Simulation summary

The V_Sc (q = 0) defect in BaSc4Si3 (#123) (32 atoms/cell) was studied in DFT (PBE), where its density of electronic states g(E) within roughly 0.4 eV on either side of the Fermi level equals 0.808 states/eV per atom.
Within DFT (PBE), the Ga_Ge defect in GeMn3 (#194) (substitution level 1/6) (remark: doubtful) is found to have a density of electronic states g(E) within roughly 0.4 eV on either side of the Fermi level of 1.109 states/eV per atom, a degree of spin polarisation around EF of 24.40 %, a net spin magnetization integrated over the cell of 28.68 μB and a maximum atom-resolved spin moment of 1.624 μB.